Relaxed structures from a DFT study of Ni on Mo's site beside an adatom of H in free-standing monolayer 2H-MoS2

They can include metastable forms and reference structures, such as a clean host or a free molecule. Learned potentials proposed many of the starting structures, and made any amorphous part.

A slab (HMo35NiS72, charge +1, net moment 2 μB), relaxed in r2SCAN+rVV10:
109
Lattice="19.0338 0 0 -9.5169 16.4837 0 0 0 19" pbc="T T F"
S 12.664 1.836 7.722
S 15.831 1.848 7.689
S -0.011 1.893 7.704
S -1.599 4.63 7.698
S 1.602 4.591 7.73
S 11.091 4.585 7.744
S 14.258 4.597 7.722
S -3.181 7.346 7.738
S 0.003 7.339 7.736
S 3.182 7.324 7.748
S 1.586 10.073 7.745
S 4.765 10.065 7.748
S 3.162 12.811 7.736
S 6.341 12.8 7.73
S 7.873 15.547 7.705
S 1.565 15.565 7.739
S 4.707 15.552 7.699
S 3.187 1.77 7.832
S 6.34 1.82 7.791
S 9.502 1.832 7.753
S 4.766 4.56 7.771
S 7.927 4.575 7.761
S 6.351 7.322 7.757
S 9.518 7.33 7.761
S 12.681 7.338 7.753
S -4.763 10.088 7.777
S -1.593 10.084 7.756
S 7.95 10.076 7.771
S 11.111 10.082 7.791
S -3.192 12.831 7.805
S -0.013 12.82 7.756
S 9.577 12.837 7.832
S -1.601 15.564 7.777
S -6.359 12.853 7.861
S -4.794 15.563 7.861
S -8.115 15.674 8.203
Ni 18.578 0.263 9.113
Mo -1.605 2.805 9.234
Mo 6.285 16.47 9.234
Mo 9.519 0.001 9.312
Mo 12.677 0.002 9.281
Mo 7.934 2.749 9.326
Mo 11.098 2.75 9.296
Mo 1.621 2.79 9.3
Mo 14.261 2.755 9.265
Mo -0.005 5.499 9.282
Mo 3.175 5.497 9.309
Mo 6.347 5.495 9.319
Mo 9.515 5.495 9.312
Mo 12.684 5.497 9.296
Mo 15.853 5.503 9.28
Mo -1.586 8.243 9.299
Mo 1.59 8.241 9.299
Mo 4.762 8.239 9.309
Mo 7.931 8.239 9.319
Mo 11.103 8.237 9.326
Mo 14.275 8.239 9.312
Mo -3.166 10.982 9.335
Mo 0.004 10.986 9.309
Mo 3.174 10.985 9.299
Mo 6.344 10.985 9.309
Mo -1.577 13.733 9.335
Mo 1.585 13.735 9.299
Mo 4.752 13.737 9.282
Mo 7.911 13.684 9.301
Mo 4.768 2.746 9.355
Mo -6.333 10.971 9.364
Mo 9.522 10.98 9.355
Mo -4.746 13.729 9.406
Mo -3.152 16.482 9.364
Mo -7.895 13.678 9.499
Mo -6.277 16.48 9.499
S -0.014 1.77 10.711
S 7.977 15.611 10.711
S 12.693 1.835 10.837
S 15.859 1.833 10.793
S -1.594 4.582 10.832
S 14.274 4.572 10.837
S 0 7.322 10.848
S 3.175 12.822 10.849
S 4.752 15.572 10.833
S 6.37 1.845 10.906
S 9.531 1.834 10.869
S 3.17 1.885 10.938
S 1.569 4.599 10.861
S 4.762 4.599 10.884
S 7.937 4.584 10.876
S 11.107 4.576 10.858
S -3.168 7.316 10.854
S 3.171 7.329 10.863
S 6.342 7.327 10.873
S 9.514 7.317 10.876
S 12.694 7.311 10.869
S -4.735 10.039 10.894
S 11.103 10.043 10.906
S -1.569 10.058 10.872
S 1.593 10.069 10.859
S 4.755 10.072 10.863
S 7.914 10.059 10.884
S -3.13 12.795 10.915
S 0.021 12.813 10.872
S 6.318 12.824 10.862
S 9.469 12.794 10.938
S -1.546 15.564 10.894
S 1.597 15.568 10.854
S -6.28 12.731 10.984
S -4.649 15.555 10.984
H -8.776 16.055 11.175
S -7.614 15.383 11.311

A slab (HMo35NiS72, charge +2, net moment 1 μB), relaxed in HSE06:
109
Lattice="18.902 0 0 -9.451 16.3696 0 0 0 19" pbc="T T F"
S -0.008 1.82 7.316
S 9.44 1.824 7.338
S 12.573 1.829 7.309
S 15.719 1.837 7.281
S 1.59 4.541 7.321
S -1.583 4.575 7.295
S 7.879 4.551 7.343
S 11.017 4.56 7.329
S 14.159 4.564 7.312
S -3.158 7.285 7.329
S 0.001 7.275 7.326
S 3.159 7.268 7.332
S 6.311 7.278 7.337
S 9.456 7.287 7.343
S 12.594 7.29 7.338
S -1.583 10.006 7.343
S 1.571 9.997 7.329
S 4.73 9.996 7.33
S 7.899 10.015 7.344
S -0.015 12.729 7.341
S 3.128 12.718 7.316
S 6.282 12.713 7.313
S 4.647 15.445 7.284
S 7.754 15.431 7.265
S 1.546 15.458 7.323
S 3.183 1.777 7.409
S 6.311 1.814 7.372
S 4.741 4.538 7.352
S -4.732 10.015 7.365
S 11.03 10.022 7.369
S -3.162 12.739 7.383
S -6.297 12.755 7.433
S 9.505 12.781 7.399
S -4.732 15.464 7.431
S -1.584 15.459 7.36
S -7.997 15.547 7.739
Ni 18.44 0.171 8.71
Mo 14.158 2.735 8.848
Mo -1.587 2.76 8.827
Mo 6.219 16.351 8.815
Mo 6.332 0.004 8.939
Mo 9.452 0.004 8.891
Mo 12.576 0.006 8.86
Mo 1.614 2.748 8.885
Mo 4.751 2.738 8.928
Mo 7.887 2.738 8.902
Mo 11.022 2.737 8.876
Mo -0.003 5.445 8.866
Mo 3.156 5.453 8.886
Mo 6.31 5.466 8.893
Mo 9.452 5.465 8.888
Mo 12.596 5.464 8.877
Mo 15.746 5.454 8.864
Mo -1.575 8.178 8.88
Mo 1.579 8.177 8.877
Mo 4.731 8.182 8.882
Mo 7.878 8.194 8.891
Mo 11.027 8.19 8.901
Mo 14.174 8.18 8.893
Mo -3.144 10.906 8.913
Mo 0.001 10.906 8.887
Mo 3.148 10.908 8.874
Mo 6.306 10.913 8.878
Mo 9.453 10.924 8.919
Mo 12.604 10.903 8.94
Mo -1.567 13.64 8.912
Mo 1.57 13.638 8.877
Mo 4.701 13.639 8.857
Mo 7.828 13.632 8.866
Mo -7.813 13.611 9.041
Mo -4.706 13.637 8.972
Mo 3.247 0.01 9.058
S -0.011 1.698 10.285
S 7.852 15.486 10.31
S 9.467 1.827 10.44
S 12.599 1.826 10.413
S 15.743 1.815 10.373
S -1.579 4.533 10.409
S 14.172 4.541 10.413
S 1.563 4.552 10.433
S 7.887 4.562 10.445
S 11.029 4.552 10.43
S -3.146 7.259 10.428
S 0.002 7.262 10.421
S 3.152 7.275 10.431
S 6.304 7.285 10.439
S 9.449 7.277 10.443
S 12.602 7.266 10.442
S -1.56 9.985 10.443
S 1.581 9.994 10.428
S 4.725 10.004 10.426
S 7.866 10.004 10.447
S 0.018 12.721 10.441
S 3.145 12.727 10.42
S 6.267 12.736 10.417
S 1.578 15.46 10.427
S 4.691 15.46 10.405
S 6.338 1.84 10.475
S 3.174 1.885 10.503
S 4.738 4.576 10.452
S -4.707 9.974 10.463
S 11.014 9.988 10.471
S -6.24 12.666 10.536
S -3.108 12.709 10.482
S 9.414 12.742 10.484
S -4.613 15.452 10.545
S -1.532 15.458 10.466
S -7.729 15.407 10.724
H -6.962 14.948 11.735

A slab (HMo35NiS72, charge +2, net moment 1 μB), relaxed in HSE06:
109
Lattice="18.902 0 0 -9.451 16.3696 0 0 0 19" pbc="T T F"
S -0.009 1.821 7.738
S 12.569 1.83 7.72
S 15.716 1.839 7.694
S 1.591 4.539 7.74
S -1.585 4.576 7.709
S 11.012 4.562 7.741
S 14.156 4.567 7.724
S -3.16 7.287 7.741
S 0.001 7.273 7.741
S 3.159 7.267 7.749
S 1.571 9.996 7.743
S 4.731 9.996 7.746
S 3.129 12.718 7.73
S 6.283 12.713 7.73
S 4.646 15.446 7.697
S 7.755 15.432 7.688
S 1.544 15.458 7.734
S 3.178 1.764 7.842
S 6.304 1.814 7.791
S 9.435 1.826 7.751
S 4.738 4.533 7.773
S 7.874 4.552 7.759
S 6.31 7.278 7.755
S 9.452 7.29 7.759
S 12.59 7.294 7.752
S -4.733 10.018 7.78
S -1.584 10.006 7.756
S 7.902 10.019 7.765
S 11.027 10.027 7.788
S -3.165 12.74 7.804
S -0.016 12.728 7.754
S 9.509 12.79 7.829
S -1.587 15.458 7.774
S -6.299 12.763 7.864
S -4.742 15.461 7.862
S -8.004 15.55 8.197
Ni 18.432 0.178 9.132
Mo -1.594 2.763 9.243
Mo 6.213 16.354 9.23
Mo 9.451 0.005 9.303
Mo 12.572 0.007 9.272
Mo 7.884 2.739 9.318
Mo 11.018 2.738 9.287
Mo 14.154 2.737 9.26
Mo 1.614 2.751 9.309
Mo -0.004 5.445 9.282
Mo 3.154 5.454 9.306
Mo 6.307 5.466 9.312
Mo 9.449 5.467 9.303
Mo 12.593 5.466 9.289
Mo 15.743 5.456 9.277
Mo -1.576 8.178 9.293
Mo 1.578 8.177 9.292
Mo 4.73 8.183 9.299
Mo 7.877 8.196 9.309
Mo 11.024 8.192 9.317
Mo 14.173 8.18 9.306
Mo -3.143 10.905 9.329
Mo 0.002 10.905 9.3
Mo 3.148 10.908 9.288
Mo 6.305 10.914 9.296
Mo 9.453 10.93 9.343
Mo -1.565 13.639 9.327
Mo 1.569 13.639 9.289
Mo 4.7 13.64 9.271
Mo 7.825 13.629 9.287
Mo 6.333 0.004 9.357
Mo 4.747 2.735 9.353
Mo 12.605 10.901 9.358
Mo -4.702 13.635 9.401
Mo 3.249 0.006 9.506
Mo -7.811 13.611 9.484
S -0.016 1.713 10.708
S 7.839 15.483 10.73
S 12.595 1.827 10.824
S 15.735 1.819 10.787
S -1.585 4.537 10.823
S 14.168 4.543 10.825
S 11.027 4.552 10.843
S -3.148 7.26 10.84
S 0 7.262 10.835
S 3.151 7.277 10.848
S 1.58 9.994 10.842
S 4.723 10.005 10.843
S 3.143 12.728 10.833
S 6.261 12.735 10.836
S 1.576 15.461 10.839
S 4.685 15.463 10.818
S 6.339 1.84 10.894
S 9.466 1.827 10.853
S 3.169 1.885 10.936
S 1.561 4.557 10.854
S 4.737 4.577 10.872
S 7.886 4.563 10.861
S 6.302 7.286 10.857
S 9.447 7.277 10.859
S 12.601 7.267 10.855
S -4.706 9.97 10.879
S -1.559 9.983 10.857
S 7.865 10.006 10.866
S 11.015 9.987 10.891
S -3.1 12.704 10.902
S 0.02 12.721 10.855
S 9.41 12.75 10.916
S -1.528 15.458 10.88
S -6.228 12.647 10.966
S -4.588 15.449 10.977
H -8.663 15.933 11.22
S -7.495 15.271 11.312

A slab (HMo35NiS72, charge +1, net moment 2 μB), relaxed in HSE06:
109
Lattice="18.902 0 0 -9.451 16.3696 0 0 0 19" pbc="T T F"
S 9.439 1.819 7.349
S 12.58 1.822 7.32
S 15.729 1.832 7.289
S -0.006 1.886 7.301
S -1.586 4.602 7.297
S 1.59 4.569 7.324
S 11.017 4.552 7.34
S 14.163 4.564 7.32
S -3.159 7.296 7.336
S 0.001 7.292 7.333
S 3.157 7.278 7.344
S 12.595 7.285 7.349
S 1.571 10.005 7.341
S 4.727 9.996 7.343
S 3.136 12.722 7.333
S 6.289 12.707 7.323
S 4.672 15.442 7.297
S 7.815 15.433 7.3
S 1.553 15.457 7.336
S 3.171 1.773 7.414
S 6.301 1.809 7.381
S 4.735 4.536 7.362
S 7.875 4.544 7.356
S 6.306 7.272 7.351
S 9.453 7.277 7.355
S -4.731 10.016 7.371
S -1.584 10.015 7.352
S 7.889 10.001 7.361
S 11.035 10.007 7.381
S -3.169 12.742 7.392
S -0.015 12.733 7.351
S 9.501 12.737 7.412
S -6.313 12.755 7.436
S -4.752 15.459 7.437
S -1.589 15.459 7.371
S -8.046 15.559 7.743
Ni 18.448 0.262 8.709
Mo -1.584 2.787 8.825
Mo 6.245 16.348 8.824
Mo 6.318 0 8.946
Mo 9.452 0.002 8.901
Mo 12.589 0 8.87
Mo 4.74 2.734 8.934
Mo 7.882 2.73 8.912
Mo 11.024 2.73 8.885
Mo 14.167 2.734 8.854
Mo 1.609 2.777 8.883
Mo -3.157 5.467 8.871
Mo -0.004 5.466 8.871
Mo 3.153 5.463 8.895
Mo 6.304 5.459 8.904
Mo 9.451 5.456 8.899
Mo 12.599 5.457 8.885
Mo -1.576 8.188 8.888
Mo 1.577 8.187 8.888
Mo 4.727 8.184 8.895
Mo 7.875 8.18 8.904
Mo 11.027 8.178 8.911
Mo 14.176 8.183 8.901
Mo -6.292 10.898 8.945
Mo -3.147 10.909 8.92
Mo 0.001 10.912 8.897
Mo 3.149 10.91 8.888
Mo 6.296 10.907 8.895
Mo 9.453 10.897 8.933
Mo -1.57 13.64 8.92
Mo 1.571 13.64 8.888
Mo 4.715 13.64 8.871
Mo 7.851 13.588 8.882
Mo -4.718 13.637 8.977
Mo 3.22 0.002 9.055
Mo 11.058 13.58 9.052
S -0.011 1.756 10.294
S 7.925 15.501 10.293
S 9.467 1.822 10.449
S 12.61 1.821 10.418
S 15.757 1.815 10.374
S 11.032 4.544 10.438
S 14.178 4.538 10.418
S -1.581 4.552 10.415
S 1.56 4.57 10.44
S -3.147 7.267 10.436
S -0.001 7.275 10.43
S 3.148 7.281 10.443
S 12.606 7.26 10.448
S 1.579 10.001 10.44
S 4.72 10.002 10.442
S 3.15 12.733 10.43
S 6.273 12.733 10.439
S 1.584 15.461 10.436
S 4.719 15.462 10.414
S 6.326 1.834 10.481
S 3.155 1.878 10.5
S 4.73 4.571 10.46
S 7.883 4.553 10.454
S 6.299 7.277 10.451
S 9.449 7.266 10.453
S -4.707 9.975 10.471
S -1.563 9.993 10.451
S 7.858 9.988 10.459
S 11.025 9.974 10.48
S -6.25 12.663 10.545
S -3.117 12.713 10.487
S 0.016 12.726 10.451
S 9.403 12.699 10.499
S -4.64 15.45 10.546
S -1.541 15.458 10.472
S -7.779 15.404 10.71
H -6.996 14.953 11.711

A slab (HMo35NiS72, charge +1), relaxed in HSE06:
109
Lattice="18.902 0 0 -9.451 16.3696 0 0 0 19" pbc="T T F"
S 9.439 1.818 7.339
S 12.579 1.824 7.313
S 15.728 1.832 7.292
S -0.026 1.897 7.296
S 4.734 4.529 7.348
S 7.875 4.544 7.341
S -1.59 4.611 7.289
S 1.586 4.552 7.321
S 11.017 4.552 7.33
S 14.161 4.563 7.313
S -3.16 7.297 7.328
S 0.002 7.291 7.323
S 3.158 7.273 7.33
S 6.307 7.272 7.334
S 9.453 7.278 7.341
S 12.596 7.285 7.339
S -1.582 10.014 7.342
S 1.574 10.004 7.33
S 4.731 9.998 7.33
S 7.896 10.005 7.348
S -0.012 12.732 7.342
S 3.137 12.722 7.323
S 6.301 12.719 7.321
S 4.662 15.44 7.289
S 7.794 15.444 7.296
S 1.552 15.457 7.328
S 3.16 1.777 7.387
S 6.304 1.807 7.365
S -4.729 10.015 7.36
S 11.038 10.007 7.365
S -6.309 12.745 7.43
S -3.163 12.739 7.378
S 9.492 12.744 7.387
S -4.741 15.461 7.43
S -1.587 15.457 7.361
S -8.038 15.554 7.775
Ni 18.408 0.284 8.726
Mo -1.583 2.81 8.825
Mo 6.226 16.335 8.825
Mo 6.323 0.005 8.935
Mo 9.451 0.001 8.892
Mo 12.584 0.002 8.864
Mo 4.74 2.722 8.918
Mo 7.88 2.731 8.899
Mo 11.021 2.73 8.876
Mo 14.161 2.737 8.85
Mo 1.622 2.756 8.881
Mo -0.007 5.467 8.863
Mo 3.153 5.457 8.881
Mo 6.304 5.458 8.888
Mo 9.45 5.457 8.886
Mo 12.597 5.459 8.876
Mo 15.741 5.47 8.864
Mo -4.726 8.184 8.892
Mo -1.575 8.188 8.879
Mo 1.58 8.185 8.876
Mo 4.73 8.182 8.88
Mo 7.876 8.181 8.888
Mo 11.026 8.18 8.899
Mo -3.145 10.91 8.91
Mo 0.004 10.911 8.887
Mo 3.152 10.909 8.876
Mo 6.301 10.911 8.881
Mo 9.463 10.904 8.918
Mo 12.608 10.892 8.935
Mo -1.57 13.638 8.91
Mo 1.572 13.639 8.879
Mo 4.712 13.641 8.863
Mo 7.875 13.587 8.881
Mo 3.203 0.002 9.031
Mo -4.708 13.631 8.965
Mo 11.05 13.595 9.031
S -0.028 1.781 10.295
S 7.894 15.503 10.295
S 9.463 1.823 10.438
S 12.604 1.824 10.413
S 15.754 1.817 10.368
S 11.028 4.546 10.428
S 14.173 4.542 10.413
S -1.584 4.569 10.414
S 1.564 4.563 10.425
S 4.732 4.562 10.442
S 7.88 4.555 10.44
S -3.148 7.272 10.428
S 0.003 7.277 10.421
S 3.152 7.276 10.428
S 6.3 7.276 10.435
S 9.446 7.268 10.44
S 12.603 7.263 10.438
S -1.561 9.993 10.441
S 1.583 9.999 10.428
S 4.725 10.001 10.428
S 7.866 9.991 10.442
S 0.016 12.724 10.441
S 3.15 12.728 10.421
S 6.281 12.733 10.425
S 1.579 15.459 10.428
S 4.701 15.457 10.414
S 6.326 1.834 10.47
S 3.156 1.874 10.492
S -4.707 9.976 10.462
S 11.025 9.974 10.47
S -6.254 12.665 10.522
S -3.115 12.711 10.48
S 9.406 12.7 10.492
S -4.644 15.453 10.523
S -1.542 15.457 10.462
S -7.767 15.397 10.698
H -6.995 14.951 11.711

A slab (HMo35NiS72, charge +1, net moment 2 μB), relaxed in HSE06:
109
Lattice="18.902 0 0 -9.451 16.3696 0 0 0 19" pbc="T T F"
S 12.577 1.823 7.73
S 15.725 1.834 7.701
S -0.008 1.883 7.723
S -1.588 4.602 7.709
S 1.591 4.564 7.741
S 11.013 4.554 7.75
S 14.16 4.566 7.73
S -3.16 7.297 7.746
S 0.002 7.29 7.745
S 3.138 12.723 7.745
S 6.294 12.709 7.741
S 4.672 15.443 7.709
S 7.816 15.435 7.723
S 1.552 15.457 7.745
S 3.166 1.761 7.845
S 6.295 1.809 7.799
S 9.435 1.82 7.76
S 4.732 4.531 7.782
S 7.871 4.545 7.769
S 3.158 7.276 7.758
S 6.306 7.272 7.767
S 9.45 7.28 7.769
S 12.592 7.288 7.76
S -4.732 10.019 7.784
S -1.583 10.016 7.763
S 1.573 10.005 7.753
S 4.729 9.996 7.758
S 7.893 10.006 7.782
S 11.032 10.013 7.8
S -3.172 12.744 7.812
S -0.015 12.733 7.763
S 9.509 12.747 7.845
S -1.592 15.457 7.784
S -6.315 12.764 7.868
S -4.76 15.457 7.868
S -8.052 15.562 8.201
Ni 18.443 0.265 9.13
Mo -1.592 2.79 9.239
Mo 6.239 16.353 9.239
Mo 9.452 0.002 9.311
Mo 12.587 0.001 9.28
Mo 7.879 2.731 9.325
Mo 11.021 2.731 9.294
Mo 14.162 2.736 9.264
Mo 1.61 2.777 9.306
Mo -0.006 5.465 9.285
Mo 3.152 5.463 9.312
Mo 6.302 5.459 9.321
Mo 9.449 5.457 9.311
Mo 12.596 5.46 9.294
Mo 15.743 5.468 9.28
Mo -1.576 8.188 9.299
Mo 1.577 8.187 9.3
Mo 4.727 8.184 9.311
Mo 7.875 8.182 9.321
Mo 11.025 8.18 9.326
Mo 14.175 8.183 9.311
Mo -3.145 10.907 9.335
Mo 0.002 10.912 9.309
Mo 3.15 10.91 9.3
Mo 6.296 10.908 9.312
Mo -1.568 13.639 9.335
Mo 1.572 13.64 9.299
Mo 4.715 13.642 9.285
Mo 7.851 13.587 9.306
Mo 6.321 -0.001 9.364
Mo 4.737 2.731 9.358
Mo -6.29 10.896 9.364
Mo 9.454 10.902 9.358
Mo -4.714 13.635 9.406
Mo -7.839 13.582 9.5
Mo -6.23 16.367 9.501
S -0.018 1.77 10.716
S 7.909 15.499 10.716
S 12.605 1.823 10.828
S 15.749 1.82 10.787
S 11.03 4.545 10.848
S 14.174 4.541 10.828
S -1.586 4.556 10.827
S -3.148 7.268 10.846
S -0.002 7.275 10.842
S 3.149 12.734 10.842
S 1.583 15.461 10.846
S 4.712 15.465 10.827
S 6.328 1.834 10.898
S 9.466 1.823 10.859
S 3.15 1.878 10.932
S 1.558 4.574 10.858
S 4.729 4.571 10.878
S 7.882 4.554 10.868
S 3.147 7.282 10.857
S 6.297 7.277 10.867
S 9.448 7.266 10.868
S 12.605 7.26 10.859
S -4.703 9.971 10.885
S -1.56 9.991 10.863
S 1.579 10.001 10.852
S 4.718 10.002 10.857
S 7.856 9.988 10.878
S 11.027 9.972 10.898
S -3.109 12.708 10.906
S 0.019 12.725 10.863
S 6.269 12.733 10.858
S 9.399 12.702 10.932
S -1.535 15.457 10.885
S -6.235 12.642 10.977
S -4.614 15.448 10.977
H -8.709 15.945 11.198
S -7.548 15.271 11.299

A slab (HMo35NiS72, charge +1), relaxed in HSE06:
109
Lattice="18.902 0 0 -9.451 16.3696 0 0 0 19" pbc="T T F"
S 9.439 1.819 7.347
S 12.58 1.822 7.318
S 15.729 1.832 7.289
S -0.011 1.888 7.3
S -1.587 4.604 7.295
S 1.589 4.566 7.324
S 11.017 4.552 7.337
S 14.163 4.563 7.318
S -3.159 7.296 7.334
S 0.001 7.292 7.331
S 3.158 7.276 7.341
S 6.306 7.272 7.348
S 12.596 7.285 7.346
S -1.583 10.015 7.349
S 1.572 10.005 7.338
S 4.728 9.996 7.34
S -0.014 12.733 7.349
S 3.136 12.722 7.33
S 6.291 12.71 7.322
S 4.67 15.442 7.295
S 7.81 15.435 7.299
S 1.553 15.457 7.334
S 3.168 1.775 7.41
S 6.302 1.808 7.379
S 4.735 4.535 7.36
S 7.875 4.544 7.353
S 9.453 7.277 7.352
S -4.73 10.016 7.368
S 7.891 10.002 7.359
S 11.036 10.007 7.378
S -3.167 12.741 7.39
S 9.499 12.738 7.409
S -6.311 12.753 7.436
S -4.75 15.459 7.437
S -1.589 15.458 7.369
S -8.049 15.56 7.757
Ni 18.438 0.267 8.711
Mo -1.585 2.792 8.824
Mo 6.241 16.345 8.824
Mo 6.319 0.001 8.945
Mo 9.452 0.001 8.899
Mo 12.588 0 8.869
Mo 4.741 2.732 8.932
Mo 7.882 2.73 8.909
Mo 11.024 2.73 8.883
Mo 14.166 2.734 8.852
Mo 1.612 2.773 8.884
Mo -3.157 5.468 8.869
Mo -0.005 5.466 8.87
Mo 3.154 5.462 8.893
Mo 6.305 5.459 8.901
Mo 9.451 5.456 8.896
Mo 12.599 5.458 8.882
Mo -4.726 8.183 8.899
Mo -1.576 8.188 8.886
Mo 1.578 8.187 8.885
Mo 4.728 8.183 8.892
Mo 7.876 8.18 8.901
Mo 11.027 8.178 8.909
Mo -6.292 10.896 8.944
Mo -3.146 10.909 8.918
Mo 0.002 10.912 8.894
Mo 3.15 10.91 8.885
Mo 6.297 10.907 8.892
Mo 9.456 10.898 8.931
Mo -1.569 13.64 8.918
Mo 1.571 13.64 8.886
Mo 4.714 13.64 8.869
Mo 7.855 13.587 8.882
Mo -4.715 13.635 8.975
Mo 3.216 0.001 9.053
Mo 11.058 13.583 9.051
S -0.015 1.761 10.294
S 7.919 15.502 10.293
S 9.466 1.822 10.446
S 12.609 1.822 10.416
S 15.756 1.816 10.372
S 11.031 4.544 10.435
S 14.177 4.539 10.417
S -1.582 4.555 10.414
S 1.56 4.57 10.438
S -3.147 7.268 10.434
S 0 7.275 10.428
S 3.149 7.28 10.44
S 6.299 7.277 10.448
S 12.606 7.26 10.446
S -1.562 9.993 10.449
S 1.58 10.001 10.437
S 4.721 10.002 10.439
S 0.016 12.725 10.449
S 3.15 12.732 10.428
S 6.274 12.734 10.436
S 1.583 15.46 10.434
S 4.715 15.461 10.414
S 6.326 1.834 10.479
S 3.155 1.879 10.499
S 4.731 4.569 10.456
S 7.883 4.554 10.451
S 9.449 7.266 10.45
S -4.706 9.975 10.469
S 7.859 9.988 10.456
S 11.026 9.974 10.478
S -6.249 12.662 10.542
S -3.115 12.711 10.486
S 9.402 12.698 10.498
S -4.639 15.45 10.543
S -1.54 15.457 10.47
S -7.777 15.403 10.712
H -6.992 14.951 11.711

A slab (HMo35NiS72, net moment 1 μB), relaxed in HSE06:
109
Lattice="18.902 0 0 -9.451 16.3696 0 0 0 19" pbc="T T F"
S 0.012 1.846 7.341
S 12.583 1.82 7.338
S 15.739 1.827 7.31
S 1.599 4.549 7.35
S -1.573 4.59 7.318
S 14.171 4.561 7.34
S 3.124 12.716 7.348
S 6.273 12.7 7.337
S 4.651 15.433 7.31
S 7.77 15.412 7.301
S 3.201 1.791 7.422
S 6.313 1.812 7.401
S 9.444 1.819 7.367
S 4.739 4.546 7.385
S 7.88 4.549 7.374
S 11.023 4.554 7.359
S -3.155 7.291 7.357
S 0.002 7.283 7.356
S 3.155 7.277 7.362
S 6.307 7.277 7.369
S 9.456 7.283 7.373
S 12.6 7.288 7.367
S -4.733 10.021 7.389
S -1.587 10.013 7.371
S 1.565 10.001 7.36
S 4.72 9.993 7.36
S 7.888 10.007 7.377
S 11.035 10.015 7.396
S -3.174 12.748 7.409
S -0.021 12.73 7.369
S 9.494 12.749 7.418
S -1.59 15.458 7.386
S 1.545 15.454 7.353
S -6.318 12.769 7.451
S -4.757 15.477 7.453
S -8.07 15.589 7.762
Ni 18.395 0.231 8.725
Mo -1.567 2.78 8.846
Mo 6.223 16.331 8.836
Mo 9.45 -0.001 8.918
Mo 7.891 2.735 8.929
Mo 11.029 2.73 8.902
Mo 14.171 2.729 8.87
Mo 1.663 2.753 8.915
Mo -3.148 5.46 8.89
Mo 0.001 5.456 8.893
Mo 3.151 5.47 8.917
Mo 6.311 5.467 8.922
Mo 9.457 5.461 8.916
Mo 12.605 5.459 8.902
Mo -4.724 8.185 8.919
Mo -1.575 8.187 8.908
Mo 1.577 8.185 8.908
Mo 4.724 8.185 8.913
Mo 7.877 8.187 8.92
Mo 11.03 8.185 8.927
Mo -3.149 10.913 8.937
Mo -0.004 10.911 8.915
Mo 3.142 10.907 8.905
Mo 6.288 10.905 8.91
Mo 9.453 10.908 8.945
Mo -1.574 13.642 8.937
Mo 1.564 13.637 8.905
Mo 4.7 13.633 8.885
Mo 7.838 13.58 8.892
Mo 3.129 16.366 8.887
Mo 4.756 2.741 8.954
Mo -6.296 10.909 8.96
Mo -4.723 13.647 8.99
Mo -3.129 16.367 8.961
Mo 3.214 0.055 9.063
Mo -7.856 13.611 9.053
S 0.001 1.702 10.287
S 7.885 15.482 10.312
S 12.613 1.819 10.434
S 15.764 1.805 10.385
S -1.57 4.54 10.436
S 14.184 4.534 10.434
S 0 7.269 10.448
S 3.14 12.728 10.447
S 4.702 15.453 10.431
S 6.338 1.833 10.496
S 9.471 1.822 10.464
S 3.187 1.896 10.533
S 11.037 4.546 10.453
S 1.57 4.559 10.464
S 4.737 4.581 10.476
S 7.888 4.558 10.47
S -3.145 7.264 10.453
S 3.147 7.283 10.464
S 6.301 7.284 10.467
S 9.452 7.273 10.468
S 12.608 7.264 10.464
S -4.712 9.984 10.486
S -1.567 9.993 10.469
S 1.573 10 10.458
S 4.715 10.002 10.459
S 7.86 9.997 10.471
S 11.023 9.986 10.492
S -3.126 12.72 10.501
S 0.008 12.725 10.468
S 6.263 12.728 10.452
S 9.4 12.715 10.506
S -1.545 15.457 10.489
S 1.577 15.457 10.453
S -6.264 12.686 10.55
S -4.653 15.467 10.553
S -7.794 15.443 10.707
H -7.005 14.979 11.699
